Ta3Se2S4 (space group C2/m) by r2SCAN+rVV10 → net spin moment 0.00 Bohr magnetons per atom